Task: estimate the r²SCAN result for CdIn2P3H3Se (Cmc2_1).
Answer: formation energy from the elements -0.3 eV per atom

Task: estimate the r²SCAN result for Na2Li2CaP2 (R-3m).
Answer: formation energy from the elements -0.8 eV per atom